Simulation summary

| Formula | Space group | System | Method | Remark | Result |
|---|---|---|---|---|---|
| amorphous indium-gallium oxide (1:5 In:Ga) | - | Ga atom (bonded to 5 O; 3.91 Å from the defect) at interstitial H (charge +1; as a hydroxyl; nearest metals Ga at 2.3 Å, In at 2.6 Å, Ga at 2.7 Å, In at 2.9 Å and In at 2.9 Å) | LAK on r2SCAN geometries | such values missed their lab check; a learned potential made the glass | ⁷¹Ga QCC (C_Q) 12.8 MHz |
| bixbyite Y2O3 | - | Zr on the Y site (Zr_Y), on the Y site with 6 O neighbours at a mean 2.28 Å, net spin 1 μB at charge 0 and 0 μB at charge -1, in a metastable form at charge 0 | DD-r2SCAN | such barriers missed their lab check, and real ones can be far lower | electron capture barrier Eb (classical, CCD, initial charge state q = 0) 0.03 eV; Marcus barrier for electron capture in charge state 0 0.03 eV |
| amorphous indium-zinc oxide (1:1 In:Zn) | - | In atom (neighbours O at 2.04, 2.11, 2.12, 2.14 and 2.28 Å; nearest metal Zn at 3.04 Å; 2.24 Å from the defect) at an O vacancy with one H 2.7 Å away (charge 0; as H on metal; the missing O was bonded to 2 In and 1 Zn; the metals nearest to the vacant site are In at 1.7 Å, Zn at 2.1 Å, In at 2.2 Å, In at 3.1 Å and Zn at 3.7 Å) | LAK on r2SCAN geometries | a learned potential made the glass; this form is never the stable one in HSE06 | s contribution to the local spin moment in the PAW sphere -0.001 electrons; l = 1 projected spin population in the atom's PAW augmentation sphere 0.000 electrons; nd↑ − nd↓ in the atom's PAW sphere 0.005 electrons |
| cubic intermetallic PtAl2 | Fm-3m | Sc on the Al site (Sc_Al), rich limits set by the pure elements or spontaneous vacancies, ignoring other compounds | optB86b-vdW on r2SCAN geometries | not checked against measurements | dissolution energy of Sc from bulk Sc (Pt-rich) -1.39 eV; dissolution energy of Sc from bulk Sc (Al-rich) -0.06 eV |
| Si-Si bond rupture of SiF2-Si under attack by water (with help from NH3) in aqueous solution, on an edge of a ten-atom cage of silicon with H caps, as on a (100) face (cluster model) | - | 3 further explicit waters, etchant at 1 mol/L, associative path | LC-ωPBE-D3(BJ)/SMD//B3LYP-D4 | this method missed its lab check | complexation free energy at 25 °C (reactant complex minus separated reactants) 31.9 kJ mol⁻¹; ΔG‡(TS1) vs. separated reactants (Si–O formation, 25 °C) 30.9 kJ mol⁻¹; Gibbs free energy at 25 °C of adduct intermediate Int1 referenced to the infinitely separated reactants 11.3 kJ mol⁻¹; relative Gibbs energy of TS2 (hydrogen transfer, 25 °C, separated reactants as zero) 12.8 kJ mol⁻¹; Gibbs free energy of the second intermediate (adduct) relative to the separated reactants at 25 °C -23.9 kJ mol⁻¹; ΔG of the third saddle point relative to separated reactants, breaking of the Si-Si bond, 25 °C 26.0 kJ mol⁻¹ |
| one additional F atom incorporated in an amorphous Ti35Si22N43 matrix | - | in one cell, at the highest saddle of the easiest endless path, with nearby atoms Ti 1.99, Ti 2.00, Si 2.40 Å away, without zero-point energy | DFT-r2SCAN | not checked against measurements; a site's energy may be too low, if the glass itself settled; a most stable site has a host atom moved to another place, and a lower one may have been missed; for H in metallic glasses such barriers are mostly above the measured ones; a learned potential made the glass | Ea for diffusion 2.67 eV |
| single zinc atom on free-standing monolayer 1H-MoS2 with O in place of both S atoms of one column | - | at the transition state for passing through | r2SCAN+rVV10 | - | out-of-plane distance from the center plane of the sheet 0.00 Å; net atomic charge of Zn from Bader analysis 0.73 e; μ_Zn (Hirshfeld) 0.00 Bohr magnetons; total magnetisation 0.0 Bohr magnetons; shortest Zn–O distance d_min 1.98 Å; shortest Zn–Mo distance d_min 2.39 Å |
| polar orthorhombic (Pca21) Hf0.5Zr0.5O2 with Al on 6.25% of the cation sites and F on 3.12% of the anion sites | - | stress-free, one quasi-random Hf15Zr15Al2O62F2 cell, uniform polarization reversal with oxygen crossing the cation planes, through Pbcm | DFT (LDA) | not checked against measurements | ferroelectric switching energy barrier 133.3 meV per formula unit; energy of the polarization-reversed state with respect to the starting state, for a fixed dopant arrangement 2.5 meV per formula unit; half the switched polarization along c 70.5 μC cm⁻² |
| amorphous mixed oxide of indium, gallium and zinc in the atomic proportions 3:1:1 | - | O atom (bonded to 4 In; 3.32 Å from the defect) at an O vacancy with one H 4.0 Å away (charge -1; as H on metal; the missing O was bonded to 2 In and 2 Zn; the metals nearest to the vacant site are Ga at 1.6 Å, In at 1.6 Å, Zn at 2.1 Å, Ga at 3.2 Å and Zn at 3.4 Å) | LAK on r2SCAN geometries | such values missed their lab check; a learned potential made the glass; it may ionize in a larger cell; metals trap two of the electrons, and in HSE06 such forms are almost never as stable as charge +1 | C_Q (e²qQ/h) of ¹⁷O -1.95 MHz |
| Si3Ge (P-4m2) doped with arsenic to 1.9×10²⁰ cm⁻³ (0.521% of the silicon sites) | - | ordered alloy, periodic array of neutral dopants, site beside 2 Si and 2 Ge, at the undoped r2SCAN lattice, site symmetry mm2, no spin-orbit coupling | DFT-r2SCAN | the same calculation in HSE06 missed its lab check; another form is close in energy, and other methods may prefer it | m*_opt (undoped host, rigid bands, same electron concentration) 0.450 mₑ; unscreened plasma energy Ep for an equal density of conduction electrons in the frozen band structure of the undoped crystal 0.759 eV |
| hexagonal GeO2 | - | F on the O site neighboring Si on the Ge site (F_O–Si_Ge), charge +1, C1 symmetry, atom: the defect's Si, with 1 F and 3 O as neighbours | DFT-r2SCAN | - | ωE (stiffest axis, all other atoms clamped) 695 1/cm; middle principal Einstein frequency of the atom with the rest of the lattice held fixed 677 1/cm; single-atom vibrational frequency in the softest direction with all other atoms frozen 666 1/cm |
| Sn_Ti defect 2.2 Å below the Ti(0001) surface | - | - | BEEF-vdW on rescaled rev-vdW-DF2 geometries | the same calculation in rev-vdW-DF2 missed its lab check on pure metals; magnetic, but relaxed without spin; reference state: magnetic, but relaxed without spin | segregation energy ΔE_seg referenced to a like site 4.5 Å beneath the surface (negative values favour this site) 0.37 eV |
| clean palladium (111) surface | - | ordered monolayer of the phosphonic acid C4H11O3P (R-PO(OH)2 → RPO3H* + ½ H2, R = butyl), 4.36 molecules per nm², 2 per cell | optB88-vdW on rev-vdW-DF2 geometries | not checked against measurements; r2SCAN+rVV10's magnetism here may be an artefact | ΔE_rxn per molecule (vs uncoated surface + gas, negative if favourable) -1.47 eV |
| the reaction IrCl(CO)3* + O* → IrCl(CO)2* + CO2* on Ir(111) precovered with 7.8 O per nm² | - | 1.03 nm² cell | rev-vdW-DF2 | the barrier may be too high, as the path starts above the reactants' lowest state; the layer rearranges into a higher form than its reference, and a lower one may exist; the barrier may be too low, as DFT didn't follow the whole path; a lower path may have been missed; DFT didn't follow the whole path | d(Ir–C) at the transition state for the bond being cleaved 1.99 Å; C···O distance in the TS geometry (bond making) 1.77 Å; magnitude of the TS imaginary frequency with the slab atoms held fixed 331 1/cm; q_Bader(ads) at the TS -0.48 e; ΔZPE‡ (forward) -0.03 eV |
| gaseous Te(OiPr)2 | - | name: diisopropoxotellurium | ωB97M-V//ωB97X-D3(BJ) | - | cation energy change on optimisation from the neutral molecule's geometry -0.39 eV |
| amorphous mixed oxide of indium, gallium and zinc in the atomic proportions 3:2:1 | - | O atom (bonded to 2 In and 2 Ga; 2.82 Å from the defect) at an O vacancy with one H 3.5 Å away (charge -1; as H on metal; the missing O was bonded to 1 Ga and 3 Zn; the metals nearest to the vacant site are Zn at 1.5 Å, Ga at 1.7 Å, Zn at 2.0 Å, In at 3.3 Å and Ga at 3.5 Å) | DFT-r2SCAN | not checked against measurements; a learned potential made the glass; metals trap two of the electrons, and in HSE06 such forms are almost never as stable as charge +1; without the cell's charged background, about 0.2 eV higher per unit of positive charge; with the core hole its sign may differ | initial-state O 1s core-level binding energy shift relative to the O average in the defect-free film 0.54 eV; O 1s binding energy shift in the initial-state approximation, relative to the same atom without the defect -0.04 eV |
| β-Si3N4(0001) at surface densities of 6.0 F nm⁻² and 6.0 NH nm⁻² | - | etch step (*N)2SiF2 + HF(g) + H2O(g) → (*N)SiF3 + *NH + H2O(g) (HF breaking the Si-N back bond, with H2O as the proton's relay; once the site has reacted with 1 HF; the site also has a dative bond to *NH2), 1.50 nm² cell | r2SCAN+rVV10 | one edge is a state of the slab's back | E_HOMO (slab, before reaction, vs. vacuum) -6.47 eV; slab LUMO energy vs. vacuum before the reaction step -1.86 eV |
| amorphous indium-gallium oxide (2:1 In:Ga) | - | In atom (bonded to 6 O; 3.67 Å from the defect) at interstitial H (charge -1; as H on metal; nearest metals Ga at 1.5 Å, In at 2.5 Å, Ga at 2.6 Å, Ga at 3.1 Å and In at 3.4 Å) | DFT-r2SCAN | such values missed their lab check, which had only other elements; a learned potential made the glass; usually not the lowest form at this charge; includes a lasting rearrangement of the glass | ¹¹⁵In quadrupole coupling C_Q (eQV_zz/h) 128 MHz; electric-field-gradient (EFG) asymmetry η 0.29 |
| luzonite-type Ga0.75Al0.25As | - | Ni on the Al site (Ni_Al), an ordered alloy | DFT-r2SCAN | - | minimum Ni–As interatomic distance in charge state 0 2.35 Å; displacement of Ni from the lattice site in charge state 0 0.01 Å; minimum Ni–As interatomic distance in charge state -1 2.33 Å; displacement of Ni from the lattice site in charge state -1 0.14 Å; minimum Ni–As interatomic distance in charge state -2 2.31 Å; displacement of Ni from the lattice site in charge state -2 0.01 Å |
| Mo/o-ZrO2/Mo stack in short circuit ((001)-oriented Pca2_1 film, (110)-oriented metal) | - | 8 cation planes thick, bcc Mo strained to fit the film, abrupt single-domain model, polarization counted from cubic fluorite, with 1 O removed for each outermost cation at its top interface, polarized away from the top interface | TASK on r2SCAN+rVV10 geometries | not checked against measurements | top-interface CBO shift from the stoichiometric-interface value -0.24 eV |
| pristine Rh(111) | - | band of the symmetric Mo-O stretch of O bonded to Mo and Rh (one mode per cell) at the reacting site after the step MoO2Cl2 → MoO2Cl* + Cl*, 1.0 nm² cell | r2SCAN+rVV10 | such values missed their lab check in r2SCAN+rVV10; the product may have lower forms | harmonic frequency 822 1/cm |
| initially clean TiN(100) after adsorption of 8.4 I atoms per nm² | - | 0.71 nm² cell | r2SCAN+rVV10 | - | mean net atomic charge (Bader) of added I with 1 Ti neighbors -0.27 e; average I–Ti bond length of added I bonded to 1 Ti 2.895 Å |
| Mo/o-HfO2/Mo stack in short circuit ((001)-oriented Pca2_1 film, (110)-oriented metal) | - | 8 cation planes thick, bcc Mo strained to fit the film, abrupt single-domain model, polarization counted from cubic fluorite, with 1/2 O removed for each outermost cation at its top interface, polarized toward the top interface | LDA on r2SCAN+rVV10 geometries | the same calculation in HSE06 missed its lab check | electron SBH at the interface on the tail side of the polarization vector 1.42 eV; electron barrier height for polarization directed toward the interface 0.76 eV; φBp at the interface where P points from the electrode into the film 2.85 eV; hole barrier height for polarization directed toward the interface 3.50 eV |
| the aqueous conversion of [Sn(HPO4)(OH)3(H2O)2]⁻ (octahedral, singlet, ligand bound by 1 phosphoryl O, protonated at phosphoryl O) to [Sn(H2PO4)(OH)4(H2O)]⁻ (octahedral, singlet, ligand bound by 1 phosphoryl O, protonated at phosphoryl O ×2) | - | balanced by liquid water; ligand, in any protonation state: phosphate | LC-ωPBE-D3(BJ)/SMD//B3LYP-D4 with no outer waters | not checked against measurements | standard Gibbs free energy change at 25 °C -0.2 kJ mol⁻¹ |
| gas-phase reaction Ru(C2H5)Cp(CO)2 + Si(O)(OSiH3)2 → Ru(OSi(OSiH3)2(CH2CH3))Cp(CO)2 | - | second reactant: a molecular model of a silanone, which is an Si=O; surface modeled: silica | ωB97M-V//ωB97X-D3(BJ) | not checked against measurements | enthalpy of the singlet transition state for step 1 of 2 relative to the separated reactants at 298 K -10.8 kJ mol⁻¹ |
| pristine Ru(0001) | - | band of the torsion of CH3 bonded to C (the lower in wavenumber of 2 such; one mode per cell) at the reacting site after the step SiH3(NiPr2) → SiH3* + NiPr2*, 1.0 nm² cell | rev-vdW-DF2 | not checked against measurements; the product may have lower forms | out-of-plane IR intensity per cell 0.4 km/mol |
| reaction H2* → 2 H* on Si-terminated TaSi2(10-12) precovered with 15.7 H per nm² | - | 1.53 nm² cell | harmonic transition-state theory on RPBE//rev-vdW-DF2 | the layer has a lower arrangement that the search missed; the surface itself rearranges; counts from the reactant's rearranged layer; the search may have missed a lower arrangement of the layer; DFT didn't follow the whole path | log10 γ (reaction probability per gas-phase collision with the surface, no blocking by the layer, 300 °C) -12.8 |
| the aqueous conversion of [Cr(SO4)2(H2O)4]⁻ (octahedral, quartet, ligand bound by 2 sulfuryl O) to [Cr(SO4)2(H2O)3]⁻ (octahedral, quartet, ligand bound by 3 sulfuryl O) | - | balanced by liquid water; ligand, in any protonation state: sulfate | r2SCAN-D4/SMD//B3LYP-D4 with no outer waters | not checked against measurements | standard Gibbs free energy change at 25 °C 5.4 kJ mol⁻¹ |
| bilayer of GaSe-type GaInSe2 (Se-In-Ga-Se from the bottom) on GaSe-type GaInSe2 (Se-Ga-In-Se from the bottom) in AbbA BaaB stacking | - | sites lettered from the bottom, anions in capitals | r2SCAN+rVV10 | not checked against measurements | vertical distance between the nearest atomic planes of adjacent layers 3.212 Å; interlayer breathing mode of rigid layers 24.1 1/cm |
| CH4 adsorbed on zinc-blende ZnS(110) with a H2S layer of one per top Zn, 1/3 split into SH and H | - | coverage 0.82 per nm², intact | RPBE-D3//r2SCAN+rVV10 | not checked against measurements | E_ads (negative for stable adsorption) -0.17 eV |
| H loss from adsorbed SiH2Cl2 to give SiHCl2* and H* on the Ni/Si termination of NiSi(111) after preadsorption of 6.9 Cl atoms nm⁻² | - | 1.16 nm² cell | r2SCAN+rVV10//rev-vdW-DF2 | the same calculation in rev-vdW-DF2 missed its lab check on clean surfaces' barriers; the layer rearranges into a higher form than its reference, and a lower one may exist | Ea of the reverse step, with the products adsorbed apart as the reference 0.69 eV |
| cubic zirconium nitride ZrN | Fm-3m | in shear on (110) along [1-10], other stresses relaxed | DFT-r2SCAN | past the first instability in r2SCAN | volume strain εV under 14% applied shear strain 3.0 %; volume strain εV under 17.5% applied shear strain 4.6 %; volume strain εV under 18.8% applied shear strain 5.3 %; volume strain εV under 21% applied shear strain 6.5 %; volume strain εV under 24.5% applied shear strain 8.4 % |